Simulation summary

compound, symmetry, system, theory, remark, CBM depth below vacuum [eV]
HfZrVS6, -, sheet, HSE06, -, 5.66
Cd₆Se₅Te, P31m, "(101̄0) surface, slab thickness = 19.6 Å", r2SCAN, -, 4.43
HgSe, Pnma, "atomically thin sheet, 1 ML", HSE06+D3, -, 3.78
HgBiAs, P3m1, "(112̄0) surface, slab thickness = 4.1 Å", HSE06, doubtful: this k-mesh is coarse for a metal, 3.99
LiCl, -, "thin (110)-oriented layer, ca. 12 Å thick, outermost lithium exchanged for silver", r2SCAN, -, 3.88
Ga₂AlP₂Sb, Imm2, "(100) surface, slab thickness = 8.0 Å", PBEsol, -, 4.19
Rb₂TiF₅, Immm, "(010) surface, slab thickness = 6.3 Å", r2SCAN+D3(BJ)-ATM, -, 1.86
double perovskite Ba₂CaTeO₆, -, "(110) surface, slab thickness = 8.9 Å", PBEsol, -, 3.05
InGaBi₂, I4̄2d, "(110) surface, slab thickness = 4.6 Å", LDA, -, 3.76
SnPtS₂Se₂, Cm, "atomically thin sheet, 2 layers thick", TASK, doubtful, 4.32
GaAlCl₄, P2₁/c, "(001) surface, slab thickness = 14.1 Å", PBEsol, -, 2.80
InAl₄PSb₄, I4̄, "(100) surface, slab thickness = 14.4 Å", HSEsol, -, 4.41